First-principles data

Crystal; Space group; Case; Theory; Result
Zr2Ti2NbN5; C2/m; -3% biaxial strain in the (001) plane, other dimensions held; PET-MAD-S 1.6 (machine-learned potential); "energy relative to the unstrained cell 36.91 meV/atom; mean in-plane stress, positive in tension -19.63 GPa"
LiMg; P4/mmm, tetragonal; -; vdW-DF; "longitudinal speed of sound in a polycrystal 6.027 km/s; transverse speed of sound in a polycrystal 3.645 km/s; elastic Debye temperature 436.8 K"